Computed values

| formula | space group | system | functional | electron work function [eV] |
|---|---|---|---|---|
| BaRuP(100) surface | P4/nmm | 8.1 Å slab | r2SCAN+rVV10 | 3.04 |
| CaPtGe | P-62m | (10-10) surface, 6.1 Å film | r2SCAN | 2.49 |